Calculated properties

Crystal, Symmetry, Functional, Result
Ca3PtSn5, "P-62m, No. 189", DFT-r2SCAN, E_form -0.7 eV per atom
SrAgIn2, "R3m, No. 160", DFT-r2SCAN, electronic DOS at the Fermi energy 0.35 per eV per atom
Mn2C, "P-31m, No. 162", DFT-r2SCAN, Mn 3d orbital occupancy per atom 5.6; centre of gravity of the occupied Mn 3d states with respect to the Fermi energy -2.47 eV; C 2p orbital occupancy per atom 3.5; centre of gravity of the occupied C 2p states with respect to the Fermi energy -5.00 eV
Rb3PuV2O8, "P-3m1, No. 164", r²SCAN+U, average volume of rubidium atoms by Bader partitioning 25.8 Å3; average volume of plutonium atoms by Bader partitioning 18.2 Å3; average volume of vanadium atoms by Bader partitioning 7.6 Å3; average volume of oxygen atoms by Bader partitioning 17.8 Å3